We ran r²SCAN on Mg4Zn3HgAs4 [P1] and found that its hole conductivity effective mass (directional harmonic mean) is 0.213 m_0. When BaSrAuSb [F4̄3m, No. 216] is calculated with WC, the hole conductivity effective mass (directional harmonic mean) is 0.261 m_0.